Calculated properties

Calculations on an ordered monolayer of the thiol C12H10S (R-SH → RS* + ½ H2, R = biphenyl-4-yl) on unmodified ruthenium (0001) (packing density 4.54 molecules/nm², 2 per supercell) with r²SCAN+rVV10 on rev-vdW-DF2 geometries (remark: not checked against measurements) yield an average reaction energy per adsorbate (uncoated surface and gas as reference, negative = favourable) of -2.95 eV and a work function of the bare surface of 5.16 eV.

Calculations on the gas-phase dissociative electron attachment e⁻ + TiMeF3 → TiF3⁻ + CH3 with r²SCAN-D4//ωB97X-D3(BJ) (remark: not checked against measurements) yield a thermochemical reaction threshold ΔE(0 K) of 1.67 eV.

Calculations on one additional O atom incorporated in an amorphous Ti42Si8N50 matrix (in one cell, at the highest saddle of the easiest endless path, with nearby atoms Ti 2.01, Si 2.02, Ti 2.03 Å away) with DFT (r2SCAN) (remark: a learned potential made the glass) yield a QTAIM charge on O of -1.33 e, a rough estimate of the partial volume of oxygen of 3.7 Å³ and a largest single-atom displacement in the host matrix (species: Ti) of 0.26 Å.

With r²SCAN + a Boltzmann size-effect model, we obtain for D0a Cu3Al (top-surface normal (111), J in the surface plane, J ⊥ [10-1], single crystal, p = 0, b > a setting) (remark: not checked against measurements; its bulk resistivity comes from a calculation that missed its lab check) a square-wire resistivity at 295 K and 5 nm linewidth of 23.3 μΩ·cm, a square-wire resistivity at 295 K and 10 nm linewidth of 14.2 μΩ·cm and a square-wire resistivity at 295 K and 20 nm linewidth of 9.45 μΩ·cm.